compound, space group, method, maximum PM-phase persistent d-shell moment [μB], largest instantaneous d-electron local moment [μB]
L10 FePt, P4/mmm, PBEsol+DMFT, 2.550, 2.792
CuAu-I-type NiMn, -, PBEsol+DMFT, 3.631, 3.764